r²SCAN run on oxygen-vacancy–fluorine complex near the interface of an amorphous Al2O3 film on amorphous In3GaZn2O8, 2.6 Å into the amorphous In3GaZn2O8 from interface 1 (remark: one site in one model; the defect moves or rebonds away from this site; a lower structure may be missing; not checked against measurements) finished: E_b (positive if bound) vs. interstitial F 5.9 Å into amorphous In3GaZn2O8, E_F at the valence band maximum of amorphous In3GaZn2O8 = 1.57 eV, binding energy versus interstitial F 5.9 Å into amorphous In3GaZn2O8, positive if bound, E_F at the center of the a-In3GaZn2O8 band gap = 1.57 eV, binding energy (positive if bound) relative to interstitial F 5.9 Å into the amorphous In3GaZn2O8, Fermi level at the CBM of amorphous In3GaZn2O8 = 1.57 eV